First-principles data

crystal & symmetry & system & method & remark & result \\
\hline
Co3Ni2Cu & C2/m & - & vdW-DF-cx & - & density of states within about 0.2 eV of the Fermi energy 1.028 states/eV per atom; spin polarization near E$_F$ -67.64 %; largest atomic spin magnetic moment 1.583 μ_B \\
molybdenum chromium aluminum nitride (Mo$_4$CrAlN$_2$) & P-6m2, no. 187 & - & vdW-DF-C09 & - & density of states within about 0.2 eV of the Fermi energy 0.926 states/eV per atom \\
intermetallic Sc$_3$VCo$_4$ & P4/mmm, no. 123 & - & PBEsol & - & density of states within about 0.2 eV of the Fermi energy 0.817 states/eV per atom \\
tantalum disulfide & - & freestanding sheet, +2.4% uniaxial strain in its plane, at right angles to a shortest lattice vector & r2SCAN & - & density of states within about 0.2 eV of the Fermi energy 0.783 states/eV per atom; strain energy 6.403 meV per atom; 2D uniaxial stress σ (positive in tension) 2.668 N/m \\
tungsten niobium aluminum nitride (W$_3$NbAl$_2$N$_2$) & P3m1, no. 156 & - & PBEsol & - & density of states within about 0.2 eV of the Fermi energy 0.687 states/eV per atom \\
Pb$_2$SiGe$_2$ & Cm, no. 8 & -2% uniaxial strain along [100] & r2SCAN & doubtful: the average over energy may be far from the value at the Fermi level itself, and can even change the other way & density of states within about 0.2 eV of the Fermi energy 0.141 states/eV per atom \\
MgZnSSe & P2/m, no. 10 & at 9 GPa & r2SCAN+SOC & - & density of states within about 0.2 eV of the Fermi energy 0.080 states/eV per atom \\
TiW5 & C2/m & - & HSE06 & - & density of states within about 0.2 eV of the Fermi energy 0.399 states/eV per atom \\
niobium monosulfide & P-6m2, no. 187 & -1% biaxial strain in the (10-10) plane & r2SCAN+rVV10+SOC & - & density of states within about 0.2 eV of the Fermi energy 0.581 states/eV per atom; avg. Fermi velocity v$_F$ 5.898 10⁵ m/s; strain energy 3.786 meV per atom; average in-plane normal stress (+ tensile, − compressive) -3.917 GPa \\
ruthenium iridium germanide (RuIr$_2$Ge) & Fm-3m, no. 225 & - & LDA & - & density of states within about 0.2 eV of the Fermi energy 1.801 states/eV per atom; avg. Fermi velocity v$_F$ 2.187 10⁵ m/s; spin polarization near E$_F$ -31.10 %; largest atomic spin magnetic moment 0.719 μ_B \\
TiNi2Pt & P4/mmm & +3% biaxial strain in the (001) plane & N12 & doubtful: the average over energy may be far from the value at the Fermi level itself, and can even change the other way & density of states within about 0.2 eV of the Fermi energy 0.799 states/eV per atom \\
barium rhodium sulfide (BaRh$_2$S$_6$) & P-31m, no. 162 & - & PBEsol & - & density of states within about 0.2 eV of the Fermi energy 0.485 states/eV per atom \\
Ti4InPbN2 & P-6m2 & -3.6% biaxial strain in the (0001) plane & r2SCAN-L & - & density of states within about 0.2 eV of the Fermi energy 0.570 states/eV per atom; strain energy 18.75 meV per atom; average in-plane normal stress (+ tensile, − compressive) -6.133 GPa \\
NbCu7 & Fm-3m & -0.8% biaxial strain in the (001) plane & r2SCAN & doubtful & density of states within about 0.2 eV of the Fermi energy 0.443 states/eV per atom; largest atomic spin magnetic moment 1.030 μ_B \\
Ta4CoW5 & P4/mmm & on the lattice of Ta4NbW5 & r2SCAN+rVV10 & - & density of states within about 0.2 eV of the Fermi energy 0.538 states/eV per atom; spin polarization near E$_F$ 6.83 %; largest atomic spin magnetic moment 1.848 μ_B \\
UIr2 & Fd-3m & - & PBEsol & - & density of states within about 0.2 eV of the Fermi energy 1.632 states/eV per atom; spin polarization near E$_F$ 39.85 %; Hill shear modulus 106.1 GPa; E$_{Hill}$ 280.0 GPa; C$_{11}$ 368.9 GPa; C$_{12}$ 203.3 GPa \\
Sn$_3$S$_4$Te$_2$ & P-3m1, no. 164 & on the lattice of Ti3S4Te2 & optB88-vdW & - & density of states within about 0.2 eV of the Fermi energy 0.401 states/eV per atom \\
magnesium mercury sulfide (MgHg$_2$S$_3$) & P-3m1, no. 164 & - & LDA & doubtful: the average over energy may be far from the value at the Fermi level itself, and can even change the other way & density of states within about 0.2 eV of the Fermi energy 0.369 states/eV per atom \\
dihafnium sulfide & P6$_3$/mmc, no. 194 & +0.75% shear strain between [0001] and [11-20] & HSE06 & - & density of states within about 0.2 eV of the Fermi energy 0.334 states/eV per atom; strain energy 0.380 meV per atom; tangential stress 0.838 GPa \\
intermetallic Rh$_8$Co & I4/mmm, no. 139 & at 8 GPa & PBEsol & - & density of states within about 0.2 eV of the Fermi energy 1.386 states/eV per atom; spin polarization near E$_F$ 9.34 % \\
HfTi5C4 & P3m1 & - & MS-PBEl & - & density of states within about 0.2 eV of the Fermi energy 0.297 states/eV per atom \\
LaSnAgN & Cmcm & - & OFR2 & - & density of states within about 0.2 eV of the Fermi energy 0.475 states/eV per atom \\
intermetallic La$_2$Co$_2$Sn & R-3m, no. 166 & - & r2SCAN+rVV10 & - & density of states within about 0.2 eV of the Fermi energy 1.071 states/eV per atom \\
manganese titanium antimonide (MnTiSb$_2$) & P-3m1, no. 164 & - & r2SCAN & - & density of states within about 0.2 eV of the Fermi energy 0.434 states/eV per atom; avg. Fermi velocity v$_F$ 4.572 10⁵ m/s; spin polarization near E$_F$ 2.55 %; Hill shear modulus 43.48 GPa; E$_{Hill}$ 108.6 GPa; C$_{11}$ 114.2 GPa \\
strontium iridium phosphide (SrIr$_2$P$_2$) & I4/mmm, no. 139 & +1.5% uniaxial strain along [110] & PBEsol & - & density of states within about 0.2 eV of the Fermi energy 0.386 states/eV per atom; strain energy 3.524 meV per atom; uniaxial tensile stress (negative in compression) 3.991 GPa \\
W$_2$TiS$_2$Se$_4$ & P3m1, no. 156 & -2.4% uniaxial strain along [11-20] & mTASK & - & density of states within about 0.2 eV of the Fermi energy 0.189 states/eV per atom \\
RhSn & R-3m & - & BEEF-vdW & - & density of states within about 0.2 eV of the Fermi energy 0.475 states/eV per atom; avg. Fermi velocity v$_F$ 6.888 10⁵ m/s; energy per atom referenced to the P213 structure 173.8 meV per atom \\
titanium cobalt silicide (TiCoSi) & P-62m, no. 189 & -1.5% biaxial strain in the (10-10) plane & r2SCAN & - & density of states within about 0.2 eV of the Fermi energy 0.677 states/eV per atom; strain energy 7.396 meV per atom; average in-plane normal stress (+ tensile, − compressive) -5.935 GPa \\
Mg2In3 & R-3m & -3% biaxial strain in the (11-20) plane & r2SCAN & - & density of states within about 0.2 eV of the Fermi energy 0.322 states/eV per atom; strain energy 9.443 meV per atom; average in-plane normal stress (+ tensile, − compressive) -1.841 GPa \\
palladium tantalum fluoride (PdTaF$_6$) & Fm-3m, no. 225 & at 6 GPa & r2SCAN & doubtful: the average over energy may be far from the value at the Fermi level itself, and can even change the other way & density of states within about 0.2 eV of the Fermi energy 0.934 states/eV per atom \\
rhombohedral bismuth & R-3m, no. 166 & - & LDA & doubtful: the k-mesh, or the interpolation on it, may be too coarse & density of states within about 0.2 eV of the Fermi energy 0.099 states/eV per atom \\
intermetallic Ru$_3$Ni$_2$Cu & P4mm, no. 99 & - & r2SCAN & - & density of states within about 0.2 eV of the Fermi energy 1.150 states/eV per atom \\